{"compound": "monoclinic ZrO2", "space_group": "P21/c", "system": "Ga on Zr's site next to interstitial F, charge -1, spin 1/2, about C1 symmetry, nucleus: Zr with 8 O at 2.05 to 2.36 Å, 2.22 Å from the atom with the most spin", "method": "DD-PBE0 on HSE06 geometries", "remark": "this charge is never the stable one; the isotropic part is numerically unsure by about 3 MHz; the isotropic part lacks core polarization", "⁹¹Zr isotropic hyperfine coupling constant [MHz]": 12.9}